DFT results

With harmonic transition-state theory on RPBE//rev-vdW-DF2, we obtain for the reaction Ru(cymene)(chd)* + O* → Ru(chd)* + cyclo[C(CH(CH3)2)CHCHC(CH3)(O)CHCH]* on Ru(10-11) (chd: 1,3-cyclohexadiene, cymene: p-cymene) (remark: an adsorbate's ring lies on the surface, and has nearly left its metal; the path may rise further; only an estimate, as no saddle converged) a 300 °C reverse rate constant per site at unit coverages, log10(k/s⁻¹) of -12.3.
With harmonic transition-state theory on r2SCAN+rVV10//rev-vdW-DF2, we obtain for SiH₂F₂* dissociation to SiHF₂* + H* at the (100) surface of rhodium (remark: the same calculation in rev-vdW-DF2 missed its lab check on barriers; it probably has a faster way to split; no saddle was found on the path; a reactant or product has no intact minimum) a 300 °C reverse rate constant per site at unit coverages, log10(k/s⁻¹) of -1.5.